compound  functional  remark  result
F4̄3m CdTe (110) covered by I4̄2d ZnSnSb₂ (110)  r²SCAN+rVV10 with HSE06 band edges  not checked against measurements  valence offset (film less substrate) 0.76 eV; conduction offset (film less substrate) -0.17 eV
P63/mmc BN(0001) on C2/m Ga4GeO8(20-1)  r²SCAN+rVV10  -  work of separation 0.21 J/m²; shortest distance across 2.74 Å; interface dipole -0.07 eV
Pb (111) bonded to HfO₂ (101) (tetragonal zirconia structure)  r²SCAN+rVV10 with HSE06 band edges  -  electron barrier 1.91 eV
K₀.₅Ag₀.₅Ta₀.₅Nb₀.₅O₃–YScO₃ heterointerface, strained to SrTiO₃ (001)  a dielectric-dependent hybrid + SOC  this method failed a lab check: barrier for electrons  electron barrier from the first layer into the second 3.335 eV